First-principles data

Crystal & Case & Functional & Remark & Result \\
\hline
gas-phase reaction Ni(acnac)2 → Ni(acnac) + acnac & acnac: 4-methylamino-3-penten-2-onato & PBE0-D3(BJ) & not checked against measurements; a ground state's spin is unsure & bond dissociation enthalpy at 298 K 358.7 kJ/mol; reaction entropy at 298 K and 1 bar 209 J/(mol K) \\
gas-phase reaction Nb(NtBu)H3 → Nb(NtBu)H2 + H & - & ωB97M(2)//PBE0-D3(BJ) & not checked against measurements & bond dissociation enthalpy at 298 K 301.5 kJ/mol \\
gas-phase reaction Si(NMe2)(OMe)3 → Si(OMe)3 + NMe2 & - & ωB97M(2)//PBE0-D3(BJ) & not checked against measurements & bond dissociation enthalpy at 298 K 434.1 kJ/mol \\
gas-phase reaction B(tBu)Cl2 → BCl2 + tBu & - & ωB97M(2)//PBE0-D3(BJ) & not checked against measurements & bond dissociation enthalpy at 298 K 412.7 kJ/mol \\
the gas-phase reaction SnCl2(CO) → SnCl2 + CO & - & CCSD(T)//PBE0-D3(BJ) & not checked against measurements; a ligand is only loosely held & bond dissociation enthalpy at 298 K 13.2 kJ/mol \\
gas-phase reaction TiCpCl3 → TiCpCl2 + Cl & - & PBE0-D3(BJ) & - & bond dissociation enthalpy at 298 K 345.1 kJ/mol; reaction entropy at 298 K and 1 bar 163 J/(mol K) \\
the gas-phase reaction Hf(iBu)Cl3 → HfCl3 + iBu & - & PBE0-D3(BJ) & not checked against measurements & bond dissociation enthalpy at 298 K 299.9 kJ/mol; reaction entropy at 298 K and 1 bar 190 J/(mol K) \\
gas-phase reaction GeH2Br2 → GeH2Br + Br & - & PBE0-D3(BJ) & - & bond dissociation enthalpy at 298 K 331.3 kJ/mol; reaction entropy at 298 K and 1 bar 139 J/(mol K) \\
gas-phase reaction ZrBr(OMe)3 → Zr(OMe)3 + Br & - & ωB97M(2)//PBE0-D3(BJ) & not checked against measurements & bond dissociation enthalpy at 298 K 437.4 kJ/mol \\
the gas-phase reaction AsMe2(nPr) → AsMe2 + nPr & - & CCSD(T)//PBE0-D3(BJ) & - & bond dissociation enthalpy at 298 K 265.6 kJ/mol \\
gas-phase reaction TiCl3(OMe) → TiCl2(OMe) + Cl & - & r²SCAN-D4//PBE0-D3(BJ) & - & bond dissociation enthalpy at 298 K 417.0 kJ/mol \\
gas-phase reaction Ge(CH2tBu)Cl3 → GeCl3 + CH2tBu & - & r²SCAN-D4//PBE0-D3(BJ) & - & bond dissociation enthalpy at 298 K 288.2 kJ/mol \\